Calculated properties

r2SCAN+rVV10 gives a Hf atom (in C6H18HfN3; bonded to 3 N, and to O of the surface) of the adsorbed product of the step O-H* + Hf(NMe2)4 → O-Hf(NMe2)3* + HNMe2 on Si0.5Ge0.5(100), with OH on each dimer's Si and H on its Ge, on alternate sides of the row (coverage 0.82 per nm²) (remark: one random arrangement of the alloy; the product may have lower forms) a length of the shortest hafnium–nitrogen bond of 2.01 Å, a d_max(Hf–N) of 2.02 Å, an interatomic distance of the Hf-O bond (adsorbate to substrate) of 1.98 Å and a perpendicular height above the outermost heavy atom of the adsorbate-free substrate of 1.9 Å.
r2SCAN+rVV10 predicts that a Hf atom (bonded to 4 N) of intact adsorbed Hf(NMe2)4 on bare W(110) (coverage 0.88 per nm²) (remark: at best metastable, as a reacted form is lower) has a length of the shortest hafnium–nitrogen bond of 2.07 Å, a d_max(Hf–N) of 2.17 Å and a perpendicular height above the outermost heavy atom of the adsorbate-free substrate of 2.7 Å.
r2SCAN+rVV10 gives a Hf atom (bonded to 4 N, and to 3 Co of the surface) of intact adsorbed Hf(NMe2)4 on bare CoSi₂(111) slab whose topmost trilayer is Si–Co–Si (adsorbed at an areal density of 0.91/nm²) a length of the shortest hafnium–nitrogen bond of 2.08 Å, a d_max(Hf–N) of 2.29 Å, a shortest adsorbate–surface Hf–Co distance of 3.20 Å, a Hf-Co bond length to surface (max) of 3.26 Å and a perpendicular height above the outermost heavy atom of the adsorbate-free substrate of 1.8 Å.
r2SCAN+rVV10 predicts that a Hf atom (bonded to 4 N, and to O of the surface) of intact adsorbed Hf(NEtMe)4 on non-crystalline SiO₂ carrying 4.1 OH per nm² of surface (adsorbed at an areal density of 0.69/nm²) (remark: one small patch, and a learned potential made the glass; the surface is metastable, as it has a lower form; at best metastable, as a reacted form is lower) has a length of the shortest hafnium–nitrogen bond of 2.03 Å, a d_max(Hf–N) of 2.29 Å, an interatomic distance of the Hf-O bond (adsorbate to substrate) of 2.25 Å and a perpendicular height above the outermost heavy atom of the adsorbate-free substrate of 1.1 Å.
r2SCAN+rVV10 predicts that a Hf atom (in C6H15HfN2; bonded to 2 N and C, and to 2 O of the surface) of the adsorbed product of the step O-Hf(NEtMe)3* → O-Hf(NEtMe)(NMeCHMe)* + HNEtMe (earlier: Hf(NEtMe)4 binds at O-H and loses NEtMe as HNEtMe) on HfO₂(-111) (monoclinic, hydroxylated, 2.3 terminal OH nm⁻² + 2.3 bridging OH nm⁻²) (adsorbed at an areal density of 0.76/nm²) (remark: the product may have lower forms) has a length of the shortest hafnium–nitrogen bond of 2.15 Å, a d_max(Hf–N) of 2.16 Å, a bond distance R(Hf–C) of 2.22 Å, a shortest adsorbate–surface Hf–O distance of 1.92 Å, a Hf-O bond length to surface (max) of 2.06 Å and a perpendicular height above the outermost heavy atom of the adsorbate-free substrate of 0.7 Å.
r2SCAN+rVV10 predicts that a Hf atom (in H6HfN3; bonded to 3 N, and to 2 N of the surface) of the adsorbed product of the step N-Hf(NH2)2(NEtMe)* + NH3 → N-Hf(NH2)3* + HNEtMe (earlier: Hf(NEtMe)4 binds at N-H and loses NEtMe as HNEtMe, then NH3 replaces the grafted group's NEtMe with NH2, releasing HNEtMe (twice)) on β-Si₃N₄(0001) (6.0 NH₂/nm², 6.0 NH/nm²) (adsorbed at an areal density of 0.67/nm²) (remark: the product may have lower forms) has a length of the shortest hafnium–nitrogen bond of 2.04 Å, a d_max(Hf–N) of 2.10 Å, a shortest adsorbate–surface Hf–N distance of 2.13 Å, a Hf-N bond length to surface (max) of 2.53 Å and a perpendicular height above the outermost heavy atom of the adsorbate-free substrate of 1.5 Å.